Simulation summary

| Crystal | Case | Functional | Bond distance between the tin centre and the carboxyl O donor atom [Å] | Bond distance between the tin centre and the ligand's amine N atom [Å] |
|---|---|---|---|---|
| aqueous [Sn(C2H4NO2)2] | distorted pyramidal, with the ion at the apex, singlet, ligand bound by 2 amine N and 2 carboxyl O; ligand, in any protonation state: glycinate | B3LYP-D4/C-PCM with no outer waters | 2.215 | 2.448 |